First-principles data

Pd/Si-terminated Fe2P-type Pd2Si(0001) with a flat, clean surface, cut with its top layer 1.75 Å above the next (Pd/Si) layer, termination variant 1, primitive surface cell
functional: PBEsol + Boltzmann transport
remark: the same calculation in r2SCAN missed its lab check on pure metals
fraction of drift momentum lost in surface scattering, 1 - p (0 if specular): 0.054
resistivity increase due to surface scattering times film thickness, per surface, for thick films: 2.82 μΩ cm nm
pre-relaxation diffuseness 1 - p of electron scattering (0 if perfectly specular): 0.089
resistivity increase due to surface scattering times film thickness, per surface, for thick films with specularity set to zero: 51.79 μΩ cm nm

Si-terminated C54 TiSi2(010) under a thin melt-quenched SiO2 layer, layer of 39 atoms per nm², mean of 2 samples, cut with its top layer 0.72 Å above the next (Ti) layer, 163 Å² surface cell, with a the shortest axis and c the longest
functional: LAK + Boltzmann transport
remark: the same calculation in r2SCAN missed its lab check on pure metals; a learned potential made the layer; the bare face reconstructs in this cell
fraction of drift momentum lost in surface scattering, 1 - p (0 if specular): 0.798
Δρ·d per surface, thick-film limit, averaged over current directions: 15.46 μΩ cm nm
(ρ − ρ_bulk)·d per surface of a thick film, current parallel to [100]: 14.98 μΩ cm nm
(ρ − ρ_bulk)·d per surface of a thick film, current parallel to [001]: 15.97 μΩ cm nm

smooth, adsorbate-free (111)-oriented BCC Mo surface, (1×1) surface cell
functional: PBEsol + Boltzmann transport
remark: the same calculation in r2SCAN missed its lab check
fraction of drift momentum lost in surface scattering, 1 - p (0 if specular): 0.940
resistivity increase due to surface scattering times film thickness, per surface, for thick films: 10.58 μΩ cm nm
pre-relaxation diffuseness 1 - p of electron scattering (0 if perfectly specular): 0.891
resistivity increase due to surface scattering times film thickness, per surface, for thick films with specularity set to zero: 11.25 μΩ cm nm

Si/Ti-terminated FeB-type TiSi(001) with a flat, clean surface, cut with its top layer 1.13 Å above the next (Si/Ti) layer, primitive surface cell
functional: PBEsol + Boltzmann transport
remark: the same calculation in r2SCAN missed its lab check on pure metals
fraction of drift momentum lost in surface scattering, 1 - p (0 if specular): 0.246
Δρ·d per surface, thick-film limit, averaged over current directions: 12.62 μΩ cm nm
(ρ − ρ_bulk)·d per surface of a thick film, current parallel to [010]: 13.90 μΩ cm nm
(ρ − ρ_bulk)·d per surface of a thick film, current parallel to [100]: 11.38 μΩ cm nm
pre-relaxation diffuseness 1 - p of electron scattering (0 if perfectly specular): 0.228
resistivity increase due to surface scattering times film thickness, per surface, for thick films with specularity set to zero: 51.36 μΩ cm nm

Al-terminated θ-CuAl2(110) roughened by a compact island of about half a monolayer of its own atoms, cut with its top layer 1.35 Å above the next (Al) layer, termination variant 1, 163 Å² surface cell
functional: r²SCAN + Boltzmann transport
remark: this method missed its lab check on pure metals
fraction of drift momentum lost in surface scattering, 1 - p (0 if specular): 0.856
Δρ·d per surface, thick-film limit, averaged over current directions: 11.21 μΩ cm nm
(ρ − ρ_bulk)·d per surface of a thick film, current parallel to [001]: 11.05 μΩ cm nm
(ρ − ρ_bulk)·d per surface of a thick film, current parallel to [1-10]: 11.35 μΩ cm nm

smooth, adsorbate-free (100)-oriented BCC W surface, (1×1) surface cell
functional: PBEsol + Boltzmann transport
remark: the same calculation in r2SCAN missed its lab check; the bare face reconstructs in a wider cell
fraction of drift momentum lost in surface scattering, 1 - p (0 if specular): 0.640
resistivity increase due to surface scattering times film thickness, per surface, for thick films: 11.08 μΩ cm nm
pre-relaxation diffuseness 1 - p of electron scattering (0 if perfectly specular): 0.573
resistivity increase due to surface scattering times film thickness, per surface, for thick films with specularity set to zero: 17.31 μΩ cm nm

CsCl-type RhAl(110) with one surface Al vacancy per cell, surface cell area 100 Å²
functional: r²SCAN + Boltzmann transport
remark: this method missed its lab check on pure metals; a wider cell would probably scatter more
fraction of drift momentum lost in surface scattering, 1 - p (0 if specular): 0.296
Δρ·d per surface, thick-film limit, averaged over current directions: 8.39 μΩ cm nm
(ρ − ρ_bulk)·d per surface of a thick film, current parallel to [001]: 9.42 μΩ cm nm
(ρ − ρ_bulk)·d per surface of a thick film, current parallel to [1-10]: 7.40 μΩ cm nm
cross section for diffuse scattering per defect: 19.5 Å²
added resistivity × thickness versus the clean surface, scaled to one defect per nm²: 5.51 μΩ cm nm

Pmmn Cu3Al(100) with one adsorbed H atom per cell, 92 Å² surface cell, with the a axis shorter than b
functional: PBEsol + Boltzmann transport
remark: the same calculation in r2SCAN missed its lab check on pure metals
fraction of drift momentum lost in surface scattering, 1 - p (0 if specular): 0.233
Δρ·d per surface, thick-film limit, averaged over current directions: 3.76 μΩ cm nm
(ρ − ρ_bulk)·d per surface of a thick film, current parallel to [001]: 3.33 μΩ cm nm
(ρ − ρ_bulk)·d per surface of a thick film, current parallel to [010]: 4.20 μΩ cm nm
cross section for diffuse scattering per defect: 12.3 Å²
added resistivity × thickness versus the clean surface, scaled to one defect per nm²: 1.98 μΩ cm nm

thin melt-quenched Ta cap on face-centered cubic Ir(111), areal atomic density of layer 26 nm⁻², 2 samples averaged, 102 Å² periodic surface cell
functional: PBEsol+SOC + Boltzmann transport
remark: the same calculation in r2SCAN missed its lab check; a learned potential made the layer; so thin a layer can crystallize, which makes the result depend on the cell
fraction of drift momentum lost in surface scattering, 1 - p (0 if specular): 0.746
resistivity increase due to surface scattering times film thickness, per surface, for thick films: 4.65 μΩ cm nm

Al-terminated CsCl-type NiAl(100) roughened by a two-layer-high mound of about one monolayer of its own atoms, 131 Å² surface cell
functional: PBEsol + Boltzmann transport
remark: the same calculation in r2SCAN missed its lab check on pure metals
fraction of drift momentum lost in surface scattering, 1 - p (0 if specular): 0.836
resistivity increase due to surface scattering times film thickness, per surface, for thick films: 9.58 μΩ cm nm

D022 Al3Hf(112) roughened by 0.5 monolayer of its own atoms on random lattice sites, averaged over 2 independent structures, in-plane cell area 116 Å²
functional: PBEsol+SOC + Boltzmann transport
remark: the same calculation in r2SCAN missed its lab check on pure metals
fraction of drift momentum lost in surface scattering, 1 - p (0 if specular): 0.870
Δρ·d per surface, thick-film limit, averaged over current directions: 23.25 μΩ cm nm
(ρ − ρ_bulk)·d per surface of a thick film, current parallel to [11-1]: 26.81 μΩ cm nm
(ρ − ρ_bulk)·d per surface of a thick film, current parallel to [1-10]: 19.71 μΩ cm nm

Al-terminated Ru2Al3(001) surface, Os2Al3 structure type, atomically flat and clean, cut leaving the top layer 1.26 Å over a (Ru) layer, smallest surface repeat unit
functional: r²SCAN + Boltzmann transport
remark: this method missed its lab check on pure metals
fraction of drift momentum lost in surface scattering, 1 - p (0 if specular): 0.003
resistivity increase due to surface scattering times film thickness, per surface, for thick films: 0.05 μΩ cm nm
pre-relaxation diffuseness 1 - p of electron scattering (0 if perfectly specular): 0.002
resistivity increase due to surface scattering times film thickness, per surface, for thick films with specularity set to zero: 17.13 μΩ cm nm

Al-terminated L12 Al3Sc(100) with a flat, clean surface, (1×1) surface cell
functional: LAK + Boltzmann transport
remark: the same calculation in r2SCAN missed its lab check on pure metals
fraction of drift momentum lost in surface scattering, 1 - p (0 if specular): 0.013
resistivity increase due to surface scattering times film thickness, per surface, for thick films: 0.35 μΩ cm nm
pre-relaxation diffuseness 1 - p of electron scattering (0 if perfectly specular): 0.019
resistivity increase due to surface scattering times film thickness, per surface, for thick films with specularity set to zero: 26.88 μΩ cm nm

fcc Cu(111) roughened by a compact island of about half a monolayer of its own atoms, surface cell area 89 Å²
functional: LAK + Boltzmann transport
remark: the same calculation in r2SCAN missed its lab check
fraction of drift momentum lost in surface scattering, 1 - p (0 if specular): 0.562
resistivity increase due to surface scattering times film thickness, per surface, for thick films: 6.60 μΩ cm nm

(110)-oriented AuAl2 (calcium fluoride structure) with adsorbed fluorine at one atom per surface cell, surface cell area 153 Å²
functional: PBEsol + Boltzmann transport
remark: the same calculation in r2SCAN missed its lab check on pure metals; the bare face reconstructs in this cell
fraction of drift momentum lost in surface scattering, 1 - p (0 if specular): 0.399
Δρ·d per surface, thick-film limit, averaged over current directions: 7.00 μΩ cm nm
(ρ − ρ_bulk)·d per surface of a thick film, current parallel to [1-10]: 5.26 μΩ cm nm
(ρ − ρ_bulk)·d per surface of a thick film, current parallel to [001]: 8.69 μΩ cm nm
cross section for diffuse scattering per defect: 16.9 Å²
added resistivity × thickness versus the clean surface, scaled to one defect per nm²: 2.97 μΩ cm nm

CsCl-type IrAl(110) with one surface Al vacancy per cell, surface cell area 101 Å²
functional: LAK + Boltzmann transport
remark: the same calculation in r2SCAN missed its lab check on pure metals; a wider cell would probably scatter more
fraction of drift momentum lost in surface scattering, 1 - p (0 if specular): 0.382
Δρ·d per surface, thick-film limit, averaged over current directions: 18.67 μΩ cm nm
(ρ − ρ_bulk)·d per surface of a thick film, current parallel to [001]: 8.51 μΩ cm nm
(ρ − ρ_bulk)·d per surface of a thick film, current parallel to [1-10]: 29.13 μΩ cm nm
cross section for diffuse scattering per defect: 10.0 Å²
added resistivity × thickness versus the clean surface, scaled to one defect per nm²: 4.86 μΩ cm nm

D513 Ni2Al3(11-20) with one adsorbed N atom per cell, surface cell area 135 Å²
functional: LAK + Boltzmann transport
remark: the same calculation in r2SCAN missed its lab check on pure metals
fraction of drift momentum lost in surface scattering, 1 - p (0 if specular): 0.421
Δρ·d per surface, thick-film limit, averaged over current directions: 13.29 μΩ cm nm
(ρ − ρ_bulk)·d per surface of a thick film, current parallel to [0001]: 15.56 μΩ cm nm
(ρ − ρ_bulk)·d per surface of a thick film, current parallel to [1-100]: 11.02 μΩ cm nm
cross section for diffuse scattering per defect: 47.5 Å²
added resistivity × thickness versus the clean surface, scaled to one defect per nm²: 15.00 μΩ cm nm

C/Ru(10-10) (hcp Ru) at 7.6 C atoms/nm² after random deposition and annealing, mean of 2 samples, cut with its top layer 0.78 Å above the next, 92 Å² surface cell
functional: PBEsol + Boltzmann transport
remark: the same calculation in r2SCAN missed its lab check
fraction of drift momentum lost in surface scattering, 1 - p (0 if specular): 0.777
Δρ·d per surface, thick-film limit, averaged over current directions: 5.27 μΩ cm nm
(ρ − ρ_bulk)·d per surface of a thick film, current parallel to [1-210]: 6.96 μΩ cm nm
(ρ − ρ_bulk)·d per surface of a thick film, current parallel to [0001]: 3.58 μΩ cm nm

face-centred cubic rhodium (100) surface carrying one tantalum adatom per surface cell, surface cell area 116 Å²
functional: PBEsol + Boltzmann transport
remark: the same calculation in r2SCAN missed its lab check
fraction of drift momentum lost in surface scattering, 1 - p (0 if specular): 0.528
resistivity increase due to surface scattering times film thickness, per surface, for thick films: 3.54 μΩ cm nm
cross section for diffuse scattering per defect: 17.1 Å²
added resistivity × thickness versus the clean surface, scaled to one defect per nm²: 1.15 μΩ cm nm

fcc Cu(111) under a monolayer of hexagonal BN, 89 Å² surface cell
functional: LAK + Boltzmann transport
remark: the same calculation in r2SCAN missed its lab check; the layer has no moiré or disorder to scatter from
fraction of drift momentum lost in surface scattering, 1 - p (0 if specular): 0.203
resistivity increase due to surface scattering times film thickness, per surface, for thick films: 2.38 μΩ cm nm

fluorite CoSi2(211) with a flat, clean surface, (1×1) surface cell
functional: PBEsol + Boltzmann transport
remark: the same calculation in r2SCAN missed its lab check on pure metals
fraction of drift momentum lost in surface scattering, 1 - p (0 if specular): 0.529
Δρ·d per surface, thick-film limit, averaged over current directions: 9.35 μΩ cm nm
(ρ − ρ_bulk)·d per surface of a thick film, current parallel to [01-1]: 6.39 μΩ cm nm
(ρ − ρ_bulk)·d per surface of a thick film, current parallel to [1-1-1]: 12.30 μΩ cm nm
pre-relaxation diffuseness 1 - p of electron scattering (0 if perfectly specular): 0.562
resistivity increase due to surface scattering times film thickness, per surface, for thick films with specularity set to zero: 17.67 μΩ cm nm

Si-terminated (111) surface of fluorite NiSi2 after random deposition of 8.0 O atoms/nm² and annealing, avg. of 2 samples in a 151 Å² surface cell, top layer to next (Ni) layer 0.78 Å as cut
functional: LAK + Boltzmann transport
remark: the same calculation in r2SCAN missed its lab check on pure metals
fraction of drift momentum lost in surface scattering, 1 - p (0 if specular): 0.755
resistivity increase due to surface scattering times film thickness, per surface, for thick films: 23.65 μΩ cm nm

face-centred cubic iridium (110) surface carrying one chlorine adatom per surface cell, surface cell area 125 Å²
functional: r²SCAN + Boltzmann transport
remark: this method missed its lab check
fraction of drift momentum lost in surface scattering, 1 - p (0 if specular): 0.555
Δρ·d per surface, thick-film limit, averaged over current directions: 3.88 μΩ cm nm
(ρ − ρ_bulk)·d per surface of a thick film, current parallel to [1-10]: 2.86 μΩ cm nm
(ρ − ρ_bulk)·d per surface of a thick film, current parallel to [001]: 4.89 μΩ cm nm
cross section for diffuse scattering per defect: 9.8 Å²
added resistivity × thickness versus the clean surface, scaled to one defect per nm²: 0.68 μΩ cm nm

CsCl-type ScAl(110) roughened by a half-monolayer strip of its own atoms between two straight steps, terrace width of about 14.3 Å, 96 Å² surface unit cell
functional: LAK + Boltzmann transport
remark: the same calculation in r2SCAN missed its lab check on pure metals; the bare face reconstructs in a wider cell
fraction of drift momentum lost in surface scattering, 1 - p (0 if specular): 0.379
Δρ·d per surface, thick-film limit, averaged over current directions: 14.57 μΩ cm nm
size-effect resistivity increase × thickness for one surface (thick film, J ∥ [001], J ∥ steps): 3.97 μΩ cm nm
Δρ·d per surface (thick-film limit, current along [1-10], across the steps): 24.91 μΩ cm nm